Ag2Cu2In in R-3m, (10-11) surface, 5.0 Å film | LDA | average DOS within approximately ±0.2 eV of the Fermi level 0.377 states/eV per atom
Pt3PdNi4 in P4mm | EAM (force field) | cell volume per atom 12.7 Å^3/atom
MgCdSSe in Pm, Cl replacing S (next to 3 Cd and 1 Mg), substitution level 1/8 | PET-OMAD-S (machine-learned potential) | substitution energy 0.13 eV
ZnTiO3 in P-1, (110) surface, 11.7 Å film | optB86b-vdW | electron affinity χ 3.31 eV
delta′-SrSiO3, Se replacing O (site 3 of 6), substitution level 1/24 | vdW-DF-cx (remark: doubtful: it includes the strain energy of another functional's geometry) | substitution energy 5.43 eV
ZrNbMn4 in P-3m1, (10-10) slab, 4.2 Å thin film | PBEsol+DMFT | calculated band gap 0.00 eV
Mg2Cd2Se3Te in R3m, (11-20) surface, 4.3 Å film | HSE | mean NN distance 2.553 Å | z_max − z_min of the slab's atomic positions 3.085 Å | closest atom–atom distance 2.494 Å
LaTaGe in P4/nmm, (100) slab, 10.1 Å thin film | HSEsol (remark: doubtful: it includes the strain energy of another functional's geometry) | surface energy σ 1.73 J/m²